Calculated properties

Formula  Space group  Case  Method  Remark  Result
RuCuAl$_{2}$  R3m  fixed AgCuAl$_{2}$ cell  r2SCAN  -  mean density of states in a window of roughly ±0.2 eV centred on E$_{F}$ 0.477 states/eV per atom; polarization-averaged intraband plasma energy 5.123 eV; intraband plasma energy for polarisation parallel to the basal plane 4.081 eV; ħω_p,c 6.740 eV; (ρλ)_avg over directions 13.05 10⁻¹⁶ Ω m²; basal-plane ρλ 17.08 10⁻¹⁶ Ω m²
Ta$_{3}$W$_{5}$  Cmmm  -  PET-OMat-S (machine-learned potential)  -  formation energy per atom -0.09 eV atom⁻¹
SbTeBr  P2$_{1}$/m  -  r²SCAN+D3(BJ)  -  length of lattice vector a 7.186 Å; lattice parameter b 4.179 Å; unit-cell parameter c 7.260 Å; ρ$_{calc}$ 5.356 g/cm^3; mean nearest-neighbour distance 2.975 Å; mean nearest-neighbour (NN) distance of antimony for a coordination number of 6 3.006 Å
ordered Sn$_{0.375}$Ge$_{0.375}$Si$_{0.25}$  R3m  -  r2SCAN  -  volume per atom 26.5 Å³/atom
Ga$_{2}$Al$_{2}$N$_{3}$P  P3m1  +2.4% axial strain along [1$\bar{1}$00] at fixed cross-section  AM05  -  calculated energy band gap 0.00 eV
ordered Cd$_{0.6}$Hg$_{0.4}$Se  R3m  -  HSE06  -  calculated energy band gap 0.67 eV
AgCuSn  P-6m2  on the lattice of AgCuGa  r²SCAN+D3(BJ)  -  mean density of states in a window of roughly ±0.2 eV centred on E$_{F}$ 0.218 states/eV per atom; Fermi velocity averaged over the Fermi surface 9.651 10⁵ m/s
CdSc$_{3}$O  Pm$\bar{3}$m  -  BLYP  without LO-TO splitting  highest-frequency Γ mode without LO–TO splitting 412 cm⁻¹